We ran PBE+D3(BJ) on a sheet of Si and found that its mean in-plane Young's modulus of the sheet is 70.61 N/m.
We ran GFN1-xTB (tight binding) on a sheet of PtS2 and found that its mean in-plane Young's modulus of the sheet is 50.74 N/m.
We ran PET-OMat-S (machine-learned potential) on a sheet of CuBr and found that its mean in-plane Young's modulus of the sheet is 23.34 N/m.
We ran GGA-PBE on a sheet of WMoTe4 and found that its mean in-plane Young's modulus of the sheet is 82.92 N/m.
When a sheet of In2S3 is calculated with SevenNet-0 (machine-learned potential), the mean in-plane Young's modulus of the sheet is 4.59 N/m.
We ran PET-MAD-S 1.6 (machine-learned potential) on a sheet of InGaSe2 and found that its mean in-plane Young's modulus of the sheet is 60.10 N/m.
We ran GGA-PBE on a sheet of HfSSe and found that its mean in-plane Young's modulus of the sheet is 71.49 N/m.
We ran CHGNet 0.3.0 (machine-learned potential) on a sheet of GaS and found that its mean in-plane Young's modulus of the sheet is 37.54 N/m.
When a sheet of InSe is calculated with MACE-MPA-0 (machine-learned potential), the mean in-plane Young's modulus of the sheet is 22.90 N/m.
We ran vdW-DF-cx on a sheet of ScSbSeTe2 and found that its mean in-plane Young's modulus of the sheet is 66.20 N/m.
When a sheet of GeBiSbTe4 is calculated with GGA-PBE, the mean in-plane Young's modulus of the sheet is 76.14 N/m.
We ran r²SCAN on a sheet of ZrSe2 and found that its mean in-plane Young's modulus of the sheet is 68.15 N/m.
We ran DFT-LDA on a sheet of WTe2 and found that its mean in-plane Young's modulus of the sheet is 99.50 N/m.
We ran SevenNet-0 (machine-learned potential) on a sheet of BiInSe3 and found that its mean in-plane Young's modulus of the sheet is 40.48 N/m.
We ran GGA-PBEsol on a sheet of Sn2SSe and found that its mean in-plane Young's modulus of the sheet is 37.92 N/m.
When a sheet of WMoSe4 is calculated with PET-MAD-S 1.6 (machine-learned potential), the mean in-plane Young's modulus of the sheet is 93.51 N/m.
When a sheet of LuInAsCl is calculated with GGA-PBEsol, the mean in-plane Young's modulus of the sheet is 55.39 N/m.
We ran PW91 on a sheet of GeI2 and found that its mean in-plane Young's modulus of the sheet is 23.06 N/m.
When a sheet of TiTe2 is calculated with MACE-MPA-0 (machine-learned potential), the mean in-plane Young's modulus of the sheet is 45.42 N/m.
We ran RPBE on a sheet of MoS2 and found that its mean in-plane Young's modulus of the sheet is 119.1 N/m.
We ran PBE+D3(BJ) on a sheet of BP and found that its mean in-plane Young's modulus of the sheet is 139.3 N/m.
We ran DFT-LDA on a sheet of WS2 and found that its mean in-plane Young's modulus of the sheet is 152.6 N/m.
When a sheet of PbBi2Se4 is calculated with r²SCAN, the mean in-plane Young's modulus of the sheet is 86.03 N/m.
We ran DFT-LDA on a sheet of HgSnS2 and found that its mean in-plane Young's modulus of the sheet is 25.01 N/m.
We ran r²SCAN on a sheet of MoTe2 and found that its mean in-plane Young's modulus of the sheet is 81.91 N/m.
When a sheet of Ta3Se2S4 is calculated with PET-OMat-S (machine-learned potential), the mean in-plane Young's modulus of the sheet is 75.01 N/m.
When a sheet of MgO is calculated with GGA-PBE, the mean in-plane Young's modulus of the sheet is 114.3 N/m.
We ran GGA-PBEsol on a sheet of TiSnS4 and found that its mean in-plane Young's modulus of the sheet is 63.77 N/m.
When a sheet of MoSeTe is calculated with GGA-PBE, the mean in-plane Young's modulus of the sheet is 90.44 N/m.
We ran PET-MAD-S 1.6 (machine-learned potential) on a sheet of CdBr2 and found that its mean in-plane Young's modulus of the sheet is 26.04 N/m.
When a sheet of SnSeTe is calculated with PET-OMAD-S (machine-learned potential), the mean in-plane Young's modulus of the sheet is 33.93 N/m.
When a sheet of Ti3S5Se is calculated with GGA-PBEsol, the mean in-plane Young's modulus of the sheet is 73.38 N/m.